{"compound": "V_O with 2 N substituting for 2 adjacent O, near the amorphous HfO2/amorphous SiO2 interface", "system": "at a depth of 1.2 Å in amorphous HfO2 from interface 1", "method": "HISS", "remark": "one site in one model; a metastable level in HSE06; involves a charge at which two N have bonded as N2 or its anion; the defect moves or rebonds away from this site; a nearby site is lower; a lower state of another sort isn't counted; includes a wider rearrangement of the stack; an unsure charge correction; the same calculation in HSE06 missed its lab check", "transition level above valence band of amorphous HfO2 (+5/+4) [eV]": 3.06}
{"compound": "O vacancy with added H near the amorphous HfO2/amorphous Al2O3 interface", "system": "at a depth of 0.9 Å in amorphous HfO2 from interface 1", "method": "TASK", "remark": "one site in one model; a metastable level in HSE06; the glass itself may hold the carrier; includes a wider rearrangement of the stack; the same calculation in HSE06 missed its lab check", "transition level above valence band of amorphous HfO2 (+1/0) [eV]": 4.48}